Calculated properties

Formula	Symmetry	Functional	Result
ScMoB4	Cmmm	LDA	1/α at 30.4 nm (TDDFT) 9.0 nm; 1/α at 58.4 nm (TDDFT) 9.3 nm; TDDFT reflectance at 30.4 nm 3.22 %; TDDFT reflectance at 58.4 nm 25.6 %
orthorhombic WTc3AlB4	Imm2	LDA	1/α at 30.4 nm (TDDFT) 16.9 nm; 1/α at 58.4 nm (TDDFT) 6.4 nm; TDDFT reflectance at 30.4 nm 0.54 %; TDDFT reflectance at 58.4 nm 32.7 %
orthorhombic RaBe2S3	Cmcm	LDA	1/α at 30.4 nm (TDDFT) 181.0 nm; 1/α at 58.4 nm (TDDFT) 10.1 nm; TDDFT reflectance at 30.4 nm 0.29 %; TDDFT reflectance at 58.4 nm 18.3 %; attenuation length at λ = 30.4 nm normalized to its value at λ = 58.4 nm 18.0
SrRu2O6	P-31m	LDA	1/α at 30.4 nm (TDDFT) 17.3 nm; 1/α at 58.4 nm (TDDFT) 9.7 nm; TDDFT reflectance at 30.4 nm 1.21 %; TDDFT reflectance at 58.4 nm 5.4 %
chalcopyrite MgSiP2	-	LDA	1/α at 30.4 nm (TDDFT) 286.3 nm; 1/α at 58.4 nm (TDDFT) 44.3 nm; TDDFT reflectance at 30.4 nm 0.11 %; TDDFT reflectance at 58.4 nm 4.6 %; attenuation length at λ = 30.4 nm normalized to its value at λ = 58.4 nm 6.5
monoclinic LiS4Cl	C2	LDA	1/α at 30.4 nm (TDDFT) 410.4 nm; 1/α at 58.4 nm (TDDFT) 18.0 nm; TDDFT reflectance at 30.4 nm 0.17 %; TDDFT reflectance at 58.4 nm 6.2 %; attenuation length at λ = 30.4 nm normalized to its value at λ = 58.4 nm 22.8
orthorhombic AlPS4	P222	LDA	1/α at 30.4 nm (TDDFT) 382.2 nm; 1/α at 58.4 nm (TDDFT) 20.8 nm; TDDFT reflectance at 30.4 nm 0.19 %; TDDFT reflectance at 58.4 nm 7.4 %; attenuation length at λ = 30.4 nm normalized to its value at λ = 58.4 nm 18.3
Rb2NaAlCl6	Fm-3m	LDA	1/α at 30.4 nm (TDDFT) 83.9 nm; 1/α at 58.4 nm (TDDFT) 9.6 nm; TDDFT reflectance at 30.4 nm 0.44 %; TDDFT reflectance at 58.4 nm 10.6 %; attenuation length at λ = 30.4 nm normalized to its value at λ = 58.4 nm 8.7
cubic TiC	-	r²SCAN	1/α at 30.4 nm (TDDFT) 12.4 nm; 1/α at 58.4 nm (TDDFT) 5.7 nm; TDDFT reflectance at 30.4 nm 1.03 %; TDDFT reflectance at 58.4 nm 30.2 %
hexagonal V2CS	P6_3/mmc	LDA	1/α at 30.4 nm (TDDFT) 18.7 nm; 1/α at 58.4 nm (TDDFT) 6.6 nm; TDDFT reflectance at 30.4 nm 0.47 %; TDDFT reflectance at 58.4 nm 35.9 %
hexagonal LaBr3	P63/m	LDA	1/α at 30.4 nm (TDDFT) 61.7 nm; 1/α at 58.4 nm (TDDFT) 11.8 nm; TDDFT reflectance at 30.4 nm 0.64 %; TDDFT reflectance at 58.4 nm 4.4 %; attenuation length at λ = 30.4 nm normalized to its value at λ = 58.4 nm 5.2
tetragonal Ir3Si	I4/mcm	LDA	1/α at 30.4 nm (TDDFT) 13.9 nm; 1/α at 58.4 nm (TDDFT) 4.9 nm; TDDFT reflectance at 30.4 nm 2.42 %; TDDFT reflectance at 58.4 nm 27.4 %
NbTc	Pm-3m	LDA	1/α at 30.4 nm (TDDFT) 8.5 nm; 1/α at 58.4 nm (TDDFT) 6.5 nm; TDDFT reflectance at 30.4 nm 2.54 %; TDDFT reflectance at 58.4 nm 28.6 %
hexagonal EuCl3	P6_3/m	LDA	1/α at 30.4 nm (TDDFT) 48.4 nm; 1/α at 58.4 nm (TDDFT) 9.7 nm; TDDFT reflectance at 30.4 nm 0.64 %; TDDFT reflectance at 58.4 nm 8.6 %; attenuation length at λ = 30.4 nm normalized to its value at λ = 58.4 nm 5.0
cubic Cs2LiRhCl6	Fm-3m	LDA	1/α at 30.4 nm (TDDFT) 83.4 nm; 1/α at 58.4 nm (TDDFT) 8.9 nm; TDDFT reflectance at 30.4 nm 0.46 %; TDDFT reflectance at 58.4 nm 14.7 %; attenuation length at λ = 30.4 nm normalized to its value at λ = 58.4 nm 9.4
RbKS	Pnma	LDA	1/α at 30.4 nm (TDDFT) 58.8 nm; 1/α at 58.4 nm (TDDFT) 11.5 nm; TDDFT reflectance at 30.4 nm 0.57 %; TDDFT reflectance at 58.4 nm 4.2 %; attenuation length at λ = 30.4 nm normalized to its value at λ = 58.4 nm 5.1